Simulation summary

With r2SCAN, we obtain for the (20-21) surface of ZrTaNi6 (P-6m2) (no spin) a surface energy of 2.5 J/m².